Simulation summary

| Compound | Symmetry | Functional | Remark | Energy of mixing from MgCN2 and CdCN2 in the R-3m structure [meV/atom] |
|---|---|---|---|---|
| monoclinic Mg2CdC3N6 | C2/m, no. 12 | r²SCAN | doubtful: it includes the strain energy of another functional's geometry | 5.636 |